Calculated properties

Calculations on the gas-phase reaction [Mg(OEt)2]2 → 2 Mg(OEt)2 with ωB97M-V//PBE0-D3(BJ) (remark: not checked against measurements) yield a 298 K dissociation enthalpy of 282.8 kJ/mol, a free energy change ΔG for the reaction at 298 K, 1 bar of 224 kJ/mol, a free energy change ΔG for the reaction at 500 K, 1 bar of 182 kJ/mol and a free energy change ΔG for the reaction at 700 K, 1 bar of 141 kJ/mol.
With transition-state theory on r²SCAN+rVV10, we obtain for one adsorbed gold atom at a step with a triangular microfacet (B type) on the (111) surface of copper (remark: this method missed its lab check on barriers; the prefactor is assumed, and may be tenfold off) a frequency per pathway of exchange descent at the step edge at 25 °C of 5.5e+08 s⁻¹, a frequency per pathway of exchange descent at the step edge at 100 °C of 2.6e+09 s⁻¹, a frequency per pathway of exchange descent at the step edge at 250 °C of 1.5e+10 s⁻¹ and a frequency per pathway of exchange descent at the step edge at 400 °C of 3.9e+10 s⁻¹.
With harmonic transition-state theory on optB88-vdW//rev-vdW-DF2, we obtain for *Si₃H₈ → *SiH₃SiHSiH₃ + *H on the Co/Si-terminated CoSi(100) facet (remark: the same calculation in rev-vdW-DF2 missed its lab check on barriers; it probably has a faster way to split; no saddle was found on the path) a lg(k_rev/s⁻¹) at 300 °C, site-normalised, unit coverages of 8.3 and a log10 of the reactive sticking probability at 300 °C of 0.0.
Calculations on (P_S–V_S) pair, both in one S plane, in free-standing trigonal-prismatic (2H) monolayer WS₂ with HSE06 hybrid DFT yield a most stable charge state for EF at midgap of -1 e, a maximum stable charge state of 0.00 e and a smallest stable q (signed) of -1 e.
Calculations on a Ga dangling bond back-bonded to three N atoms near the Al₂SiO₅/GaN(0001) interface (0.8 Å into the GaN from interface 1, the Ga face, (0001), of GaN against Al2SiO5) with HSE06 hybrid DFT (remark: one site in one model; this method failed its lab check on Si and SiC) yield a Hubbard U of the defect level, U_eff, with q = 0 as the middle charge state of 0.61 eV.
Calculations on Moᵢ in In₄AsP₃ (P4̄3m) (an ordered alloy) with r²SCAN+rVV10 with HSE06 band edges (remark: a lower state may be missing) yield a lowest value of q among the stable charge states of 0.00 e.
Calculations on the surface step cyclo[CH(SiCl₂)CHCHCHCH]* → (Cp)* + SiCl₂* on the Ru/Si-terminated CsCl-type RuSi(110) surface with harmonic transition-state theory on optB88-vdW//rev-vdW-DF2 (remark: the same calculation in rev-vdW-DF2 missed its lab check on barriers) yield a base-10 logarithm of the forward reaction rate constant in s⁻¹ at 200 °C of 3.1, a base-10 logarithm of the forward reaction rate constant in s⁻¹ at 300 °C of 4.8, a base-10 logarithm of the forward reaction rate constant in s⁻¹ at 400 °C of 6.1 and a lg(k_rev/s⁻¹) at 300 °C, site-normalised, unit coverages of 7.1.
Calculations on MoO2Cl2 adsorbed on a full inhibitor layer of butylphosphonic acid (bound by BuPO3H2 + OH* → PC4H10O3* + H2O; 3.4 per nm²) on native oxide of molybdenum, modeled as amorphous MoO₃ with 4.1 OH per nm² (1.46 nm² cell) with optB88-vdW//r²SCAN+rVV10 (remark: not checked against measurements; one patch of a glass that a learned potential made) yield an adsorption energy for molecular (undissociated) adsorption, negative if favourable of -0.73 eV.
Calculations on the breaking of the Si-Si bond by HF in aqueous solution (SiGe modeled as the cluster Si(GeH₃)₂(OH)-SiH₃) (3 further explicit waters, etchant at 1 mol/L, associative path) with r²SCAN-D4/SMD//B3LYP-D4 (remark: this method missed its lab check) yield a G(reactant complex) − G(separated reactants) at 25 °C of 15.8 kJ/mol, a G_rel of the 1st TS (Si–F formation with 2-fold H transfer, 25 °C, separated reactants as reference) of 53.0 kJ/mol, a ΔG of the adduct intermediate with respect to the separate reactants at 25 °C of 50.5 kJ/mol, a Gibbs free energy change from the separate reactants to transition state 2 (Si–Si bond rupture with 2 H transfers) at 25 °C of 97.3 kJ/mol and a relative Gibbs energy of the post-reaction complex (25 °C, separated reactants as zero) of -78.3 kJ/mol.
With PBEsol ΔSCF on r²SCAN+rVV10 geometries, we obtain for a C atom (in C2H6N; bonded to 3 H and N; one of 2 alike) of reacted Hf(NMe2)4 (split into C6H18HfN3 (on Mo and O) and C2H6N (on Mo)) on (110) surface of molybdenum with a 2×1 superstructure of oxygen in threefold hollows at half-monolayer coverage (coverage 0.89 per nm²) (remark: its lab check passed, but had no case like this; other products may be lower) a C 1s core-level binding energy (CLBE, Fermi-level reference, aligned to one measured peak) of 285.17 eV.
With HSE06 hybrid DFT, we obtain for a missing Sn atom in free-standing puckered monolayer SnS (remark: one charge is never the lowest in HSE06 (negative U); such values missed their lab check) a (−/2−) double acceptor level above the valence band of 1.00 eV, a (−/2−) double acceptor level below the conduction band of 1.23 eV and a charge-state transition energy E(-1/-2) on the absolute vacuum scale of -4.21 eV.
With r²SCAN-D4//ωB97X-D3(BJ), we obtain for the gas-phase dissociative electron attachment e⁻ + i-C3F7I → CF3CFICF2⁻ (as loosely held pieces) + F (parent molecule: heptafluoro-2-iodopropane) (remark: not checked against measurements) a thermodynamic threshold (T = 0 K) of 1.63 eV.
Calculations on an O vacancy near the (112̄0)-oriented 4H-SiC/SiO₂ interface (2.2 Å into the amorphous SiO2 from interface 2, at a site bonded to 2 Si) with HISS (remark: one site in one model; shallow levels aren't counted) yield an energetically favoured defect charge q throughout the energy gap of 4H-SiC of 0.00 e.
With HSE06 on r²SCAN geometries, we obtain for an O atom (bonded to 3 Ga; 3.29 Å from the defect) at interstitial H (charge +1; as a hydroxyl; nearest metals Ga at 2.5 Å, Ga at 2.5 Å, Ga at 2.7 Å, Ga at 2.8 Å and Ga at 3.1 Å) in amorphous indium-gallium oxide (1:5 In:Ga) (remark: such values missed their lab check; a learned potential made the glass) a ¹⁷O quadrupole coupling C_Q (eQV_zz/h) of 5.56 MHz.
With ωB97M-V//ωB97X-D3(BJ), we obtain for gaseous Sn(SiH3)2 (name: bis(silyl)tin) a contribution of tin 5p atomic orbitals to the molecular orbital holding the excess electron in the relaxed anion of 88 %, a contribution of hydrogen 1s atomic orbitals to the molecular orbital holding the excess electron in the relaxed anion of 7 % and an RMS orbital radius of the additional electron in the relaxed negative ion of 2.1 angstrom.
Calculations on a Ga atom (bonded to 4 O; to 5 O without the defect; 3.86 Å from the defect) at interstitial H (charge +1; as a hydroxyl; nearest metals Zn at 2.4 Å, Zn at 2.4 Å, In at 2.7 Å, In at 2.8 Å and In at 2.8 Å) in amorphous In-Ga-Zn oxide (In:Ga:Zn = 2:1:3) with r2SCAN meta-GGA (remark: such values missed their lab check; a learned potential made the glass) yield a gallium-71 quadrupolar coupling C_Q of -10.8 MHz and an EFG asymmetry parameter η of 0.47.
With r²SCAN+rVV10 on rescaled rev-vdW-DF2 geometries, we obtain for the Si-terminated IrSi(011) slab with P substituted at one Si site 1.5 Å below the surface (axes b < a < c) (remark: the same calculation in rev-vdW-DF2 missed its lab check on pure metals) a reaction energy of P-for-Si substitution by PH₃ gas, with 3/2 H₂(g) and solid Si as by-products of 0.05 eV and an energy of the impurity at this site relative to the same kind of site 4.5 Å deep (negative means more stable here) of -0.12 eV.
With detailed balance with unit sticking on optB88-vdW//rev-vdW-DF2, we obtain for cyclo[C(CH₂CH₃)CH₂CH₂CH₂CH]* on Al/Co-terminated CoAl(110) (remark: the same calculation in rev-vdW-DF2 missed its lab check on binding energies) a log10(kd/s⁻¹) for desorption at 200 °C of 7.5, a log10(kd/s⁻¹) for desorption at 300 °C of 9.4 and a log10(kd/s⁻¹) for desorption at 400 °C of 10.6.
With PBEsol ΔSCF on r²SCAN+rVV10 geometries, we obtain for a surface Ga atom (bonded to 4 N, and to Hf of the adsorbate; 1.2 Å below the adsorbate-free surface's top heavy atom) beside the adsorbed product of the step HfCl4 → HfCl3* + Cl* on pristine GaN (101̄0) facet (coverage 1.01 per nm²) (remark: its lab check passed, but had no case like this; the product may have lower forms) a XPS chemical shift of Ga 2p3/2 from the substrate component of 0.48 eV.
With r2SCAN meta-GGA, we obtain for In substituted at the W position in non-crystalline W₂N (mean over sites) (remark: not checked against measurements; a learned potential made the glass) a substitution energy relative to bulk In and bulk W of 0.99 eV.
With HSE06 on r²SCAN geometries, we obtain for a Ga atom (neighbours O at 1.85, 1.85 and 1.92 Å; H at 1.54 Å; nearest metal Ga at 2.97 Å; 1.54 Å from the defect) at interstitial H (charge -1; as H on metal; nearest metals Ga at 1.5 Å, Ga at 2.7 Å, Ga at 2.9 Å, Ga at 3.1 Å and Ga at 3.4 Å) in amorphous-phase Ga₂O₃ (remark: such values missed their lab check; a learned potential made the glass; usually not the lowest form at this charge) a gallium-71 quadrupolar coupling C_Q of -30.6 MHz and an EFG asymmetry parameter η of 0.65.
Calculations on the reaction MoF6* + H* → MoF5* + HF* on Si-terminated hexagonal MoSi2(10-11) with optB88-vdW//rev-vdW-DF2 (remark: the same calculation in rev-vdW-DF2 missed its lab check; the surface itself rearranges; only an estimate, as no saddle converged) yield a transition-state energy relative to the separately adsorbed reactants of 1.52 eV.
With PBE0-D3(BJ), we obtain for the gas-phase reaction InCl2(NiPr2) → InCl2(NHiPr) + propene (remark: not checked against measurements) a molar enthalpy of reaction, Δ_rH_m, at 298 K of 79.0 kJ/mol and a ΔS of reaction at T = 298 K and p = 1 bar of 190 J/(mol K).
Calculations on Al at the Ir(111)/TaN(0001) coincidence interface with Ta-terminated WC-type TaN (one solute atom per 1.02 nm², matched at 16:13 surface cells, rotated by 13.9°, TaN strained by 2.7% and 2.7%) with r2SCAN meta-GGA (remark: this method missed its lab check; an idealized interface, with no sites tried inside the TaN; the host has moments that may be an artifact; the conductor would break within itself first) yield a change in ideal work of separation per segregant atom, Rice-Wang thermodynamic model, segregant on the TaN fracture surface (negative if embrittling) of 1.08 eV and a ΔW_sep (solute on the TaN fracture surface) of 0.17 J/m².